First-principles data

| Crystal | Space group | Case | Functional | Remark | Result |
|---|---|---|---|---|---|
| TiZrBa2N4 | P4mm, no. 99 | neutral zirconium-on-barium antisite defect (14-fold site), calculated in a cell of 32 atoms | HSE | doubtful | total magnetization of the cell 0.250 Bohr magnetons; maximum local spin moment 0.054 Bohr magnetons |
| B-Ta2O5 | - | cadmium incorporated on the tantalum sublattice, 1-in-8 replacement | LDA | - | total magnetization of the cell 3 Bohr magnetons; maximum local spin moment 1.016 Bohr magnetons |
| Zn2TiO4 | P4322 | Fe substituting for Ti, 1 in 4 | PBEsol+SOC | - | total magnetization of the cell 2 Bohr magnetons; maximum local spin moment 1.733 Bohr magnetons; maximum absolute site-resolved orbital moment m_orb 0.139 Bohr magnetons |
| KFrCl2 | R-3m, no. 166 | neutral lithium interstitial defect, calculated in a cell of 28 atoms | mTASK | doubtful | total magnetization of the cell 1 Bohr magnetons |
| SnGe3O8 | C2, no. 5 | indium incorporated on the germanium sublattice (site 2 of 2), 1-in-6 replacement | PBEsol+D3(BJ) | - | total magnetization of the cell 1 Bohr magnetons; maximum local spin moment 0.167 Bohr magnetons |
| TiC2O6 | P21/c, no. 14 | boron incorporated on the carbon sublattice, with 25% boron | GGA-PBEsol | - | total magnetization of the cell 1 Bohr magnetons; maximum local spin moment 0.194 Bohr magnetons |
| TaTe2H | R3m, no. 160 | bismuth incorporated on the tellurium sublattice (site 2 of 2), 1-in-32 replacement | optPBE-vdW | - | total magnetization of the cell 0.973 Bohr magnetons; maximum local spin moment 0.150 Bohr magnetons |
| delafossite CuLaO2 | R-3m, no. 166 | arsenic incorporated on the copper sublattice, 1-in-8 replacement | v2-sregTM | - | total magnetization of the cell 2.001 Bohr magnetons |